First-principles data

Within TASK, willemite-II Si3N4 (space group I-43d) is found to have a computed smallest vertical gap minus fundamental gap at the TASK level of 0.20 eV.
ordered In0.5Ga0.5S (space group R3m) was studied in TASK, where its computed smallest vertical gap minus fundamental gap at the TASK level equals 0.00 eV.
Within TASK, In5As3Se3 (space group Pmm2) is found to have a computed smallest vertical gap minus fundamental gap at the TASK level of 0.00 eV.
Be2B2O5 (space group Cmc21) was studied in TASK, where its computed smallest vertical gap minus fundamental gap at the TASK level equals 0.27 eV.
Within TASK, AlBeAsTe (space group R3m) is found to have a computed smallest vertical gap minus fundamental gap at the TASK level of 0.73 eV.
Within TASK, Be2SiP2S (space group I-4m2) is found to have a computed smallest vertical gap minus fundamental gap at the TASK level of 0.20 eV.
wurtzite beryllium telluride was studied in TASK, where its computed smallest vertical gap minus fundamental gap at the TASK level equals 0.65 eV.
Within TASK, BeZnO2 (space group I-42d) is found to have a computed smallest vertical gap minus fundamental gap at the TASK level of 0.00 eV.
HgCdI4 (space group I-4) was studied in TASK, where its computed smallest vertical gap minus fundamental gap at the TASK level equals 0.00 eV.
Within TASK, AgThPO (space group P4/nmm) is found to have a computed smallest vertical gap minus fundamental gap at the TASK level of 0.31 eV.
InS (space group Pnnm) was studied in TASK, where its computed smallest vertical gap minus fundamental gap at the TASK level equals 0.30 eV.
Y3InN4 (space group I4/mmm) was studied in TASK, where its computed smallest vertical gap minus fundamental gap at the TASK level equals 0.00 eV.
TiSiO4 (space group Cmcm) was studied in TASK, where its computed smallest vertical gap minus fundamental gap at the TASK level equals 0.09 eV.
Be3ZnTe4 (space group I-43m) was studied in TASK, where its computed smallest vertical gap minus fundamental gap at the TASK level equals 0.00 eV.
Within TASK, VHgAg3O4 (space group P1) is found to have a computed smallest vertical gap minus fundamental gap at the TASK level of 0.24 eV.
chalcopyrite cadmium germanium phosphide (space group I-42d) was studied in TASK, where its computed smallest vertical gap minus fundamental gap at the TASK level equals 0.00 eV.